Simulation summary

1. TiSnS₂Se₂, nanosheet: DFT (PBE) (remark: doubtful) electron work function 5.8 eV
2. ordered In₀.₆Al₀.₄P₀.₆As₀.₄ (space group No. 160): DFT (PBEsol) calculated largest energy gap near the Fermi level 0.658 eV, calculated HOMO-LUMO energy gap ΔE_HL 0.658 eV
3. SrPbHfTiO6 (space group Pmmm): DFT (PBE) hole effective mass m_h* harmonically averaged over directions 0.500 m_0
4. ordered MoTe₀.₂₅Se₁.₇₅, nanosheet: DFT (PBE) (remark: doubtful) IP 5.4 eV
5. CoNi₂Si₆ (space group No. 71), (001)-oriented surface, 22.7 Å thin film: DFT (PBEsol) nearest-neighbor distance averaged over all atoms 2.302 Å, slab thickness between the outermost nuclei 20.86 Å, separation of the closest pair of atoms 2.251 Å
6. SrMg4Ti (space group P-6m2), neutral Mg-on-Ti antisite, 36-atom cell, from the pure elements: DFT-LDA formation energy E_f -0.9 eV
7. ReGe₂ (space group No. 12), (100)-oriented surface, 12.0 Å thin film: r2SCAN meta-GGA electron work function 4.7 eV
8. La2ScAlO6 (space group R-3), (11-20) surface, 11.1 Å film: MACE-MPA-0 (machine-learned potential) γ_surf 1.0 J/m^2
9. TiCuAl₄ (space group No. 129): EAM (force field) (remark: doubtful: it relaxed to a cell whose proportions differ from the given one's by over 8%) volume per atom 19 Å3/atom
10. iron rhodium, (110)-cut slab, approximately 11 Å thick, with In on the outermost Fe sites: DFT (PBE) spin polarisation in the vicinity of the Fermi level -49.34 %, largest single-site spin moment (m_max) 3.202 Bohr magnetons
11. TaNbO₅ (space group No. 11), (010)-oriented surface, 3.8 Å thin film: DFT (PBE) (remark: doubtful: it includes the strain energy of another functional's geometry) γ_surf 0.5 J/m^2
12. Ti3Cr3S (space group Cm), (010) surface, 11.4 Å film: PET-OMat-S (machine-learned potential) γ_surf 1.2 J/m^2